Simulation summary

| Compound | Symmetry | Case | Functional | Remark | Result |
|---|---|---|---|---|---|
| RbSn2IBr4 | I4/mcm, No. 140 | - | r2SCAN+rVV10 | or more | maximum directional electron effective mass 50 m0 |
| Rb2ScInO4 | P-3m1 | carriers: electrons | PBEsol, with HSE06's band energies | - | electron mobility μ_e along the most favorable axis, from full electron–phonon matrix elements 78 cm²/(V s); ab-plane electron mobility μ_e for tetragonal, trigonal or hexagonal symmetry 78 cm²/(V s); electron mobility along the c axis of a tetragonal, trigonal or hexagonal crystal 25 cm²/(V s); μ(m*_DOS/m_0)^(3/2) for electrons 23 cm²/(V s); τ_m (electrons) 17 fs; m*_DOS (electrons, HSE06 bands) 0.52 m0 |